At the HSEsol level, Rb2PdBr5 [P4/mmm] shows a D_calc of 4.09 g/cm3 and an energy above the convex hull of competing phases of 12 meV/atom. According to r²SCAN+rVV10, W4TaC5 [No. 38] has a cell volume per atom of 10.6 Å^3/atom. At the DFT (r2SCAN) level, α-CoV2O6 [C2/m] shows a calculated minimum direct energy gap of 1.34 eV. At the hybrid DFT (HSE06) level, ordered Hf0.5Zr0.5O2 [No. 4] shows a calculated band gap Eg of 5.74 eV. According to DFT (r2SCAN), Ba2CdB2O6 [No. 12] has a heat of formation of -2.69 eV per atom. At the r²SCAN+rVV10 level, CrCs2S2F4 [No. 12] shows a cell volume per atom of 23.1 Å^3/atom. At the DFT (r2SCAN) level, AlNiCoCe [No. 186] shows a heat of formation of -0.34 eV per atom. At the DFT-PBE level, CrSrHO2 [No. 123] shows a cell volume per atom of 11.1 Å^3/atom. At the r²SCAN+rVV10 level, SnMgNa2Se4 [No. 10] shows a cell volume per atom of 23.0 Å^3/atom. At the DFT (LDA) level, C15 CaNi2 [Fd-3m] (compare: elements) shows a DFT-LDA atomic volume of 14.06 Å^3/atom, an E_f (LDA) of -0.238 eV per atom and a highest LDA on-site magnetic moment of 0.00 Bohr magnetons. According to DD-r²SCANH with spin-orbit coupling, hexagonal lanthanum(III) chloride has a DD-r2SCANH minimum direct gap minus fundamental gap of 0.00 eV. According to r²SCAN+rVV10, VBr3 [C2/m] has a D_calc of 4.40 g/cm3 and an energy of cohesion of 3.50 eV per atom. In experiments on VBr3 (BiI3 type, R-3), the density is 4.2 g/cm³ (298 K, pycnometer). In experiments on VBr3 (R-3), the cohesive energy is 3.36 eV per atom (heats of formation). According to r²SCAN+rVV10, Tl2ScInSe4 [I-42m] has a calculated band gap Eg of 1.22 eV. At the r²SCAN+rVV10 level, rock-salt vanadium monocarbide [No. 225] shows a magnetic moment of 0.00 Bohr magnetons per atom. At the DFT (r2SCAN) level, W2Al2O9 [No. 87] shows a magnetic moment of 0.00 Bohr magnetons per atom. At the Boltzmann equation in PET-MAD, on a structure that the potential relaxed and DFT didn't level, BiBa2I [No. 166] (temperature: 300) shows an average κL at 300 K (MLIP, BTE) of 0.77 W/m·K, a lattice thermal conductivity along the most conductive direction at 300 K from the Boltzmann transport equation with a machine-learned potential of 0.88 W/m·K, a lattice thermal conductivity along the least conductive direction at 300 K (BTE, machine-learned potential) of 0.55 W/m·K, a highest-to-lowest directional ratio of lattice thermal conductivity κl at 300 K obtained by solving the BTE with a machine learning potential (MLP) of 1.60, an average lattice thermal conductivity without isotope scattering at 300 K from the Boltzmann transport equation with a machine-learned interatomic potential of 0.77 W/m·K and a MLIP-BTE average phonon linewidth normalized by frequency at 300 K of 3.7 %.